Calculated properties

[PBE0-D3(BJ)] gaseous ZrF2(OH)2: Zr-F distance (centre to ligand) = 1.909 Å, Zr-O distance (centre to ligand) = 1.908 Å, intrinsic atomic orbital charge on the central Zr = 1.82 e, Bader charge on the central Zr = 2.74 e
[ωB97X-D3(BJ)] gaseous ZrF3(OH)⁻, doublet, anion of: trifluoro(hydroxo)zirconium: Zr-F distance (center to ligand) = 1.995 Å, Zr-O distance = 2.009 Å, smallest F-Zr-F angle = 93 degrees, largest F-Zr-F angle = 140 degrees, smallest F-Zr-O angle = 97 degrees, largest F-Zr-O angle = 148 degrees
[PBE0-D3(BJ)] gaseous ZrF4(SMe2): Zr-F distance (centre to ligand) = 1.910 Å, Zr-S distance (centre to ligand) = 2.852 Å, intrinsic atomic orbital charge on the central Zr = 1.88 e, Bader charge on the central Zr = 2.76 e
[ωB97X-D3(BJ)] gaseous ZrFCl⁻, doublet, anion of: chlorofluorozirconium (remark: a ground state's spin is unsure): Zr-F distance = 1.970 Å, Zr-Cl distance = 2.444 Å, Cl-Zr-F angle = 175 degrees
[ωB97X-D3(BJ)] post-reaction complex of the ligand exchange ZrF₄ + AlH(CH₃)₂ → ZrHF₃ + Al(CH₃)₂F in the gas phase, spin singlet: Zr-F distance (bond that the reaction breaks) = 2.14 Å, Zr-F Mayer bond order (bond that the reaction breaks) = 0.39, Al-H distance (bond that the reaction breaks) = 4.03 Å, Al-H Mayer bond order (bond that the reaction breaks) = 0.00, Zr-H distance (bond that the reaction forms) = 1.83 Å, Zr-H Mayer bond order (bond that the reaction forms) = 0.98
[PBE0-D3(BJ)] gaseous ZrF(OH)3: Zr-F distance (centre to ligand) = 1.917 Å, Zr-O distance (centre to ligand) = 1.921 Å, intrinsic atomic orbital charge on the central Zr = 1.76 e, Bader charge on the central Zr = 2.72 e
[ωB97X-D3(BJ)] reaction intermediate of ZrF₄ + AlH₃ → ZrHF₃ + AlH₂F (ligand exchange, gas phase), singlet, both breaking and forming bonds present: Zr-F distance (bond that the reaction breaks) = 2.14 Å, Zr-F Mayer bond order (bond that the reaction breaks) = 0.38, Al-H distance (bond that the reaction breaks) = 1.72 Å, Al-H Mayer bond order (bond that the reaction breaks) = 0.49, Zr-H distance (bond that the reaction forms) = 2.02 Å, Zr-H Mayer bond order (bond that the reaction forms) = 0.46
[ωB97X-D3(BJ)] gaseous ZrF⁻, triplet, anion of: zirconium monofluoride: Zr-F distance = 1.956 Å